Calculated properties

With r2SCAN, we obtain for HfZrTi2Cu4Si8 [I4mm] a cell parameter a of 5.127 angstrom, a c-axis length of 17.55 angstrom, a ρ_calc of 6.076 g/cm³, an average nearest-neighbour interatomic distance of 2.504 angstrom, a shortest Ti nearest-neighbour distance of 2.644 angstrom and a longest Ti–X distance (X = first-shell neighbor) of 2.874 angstrom.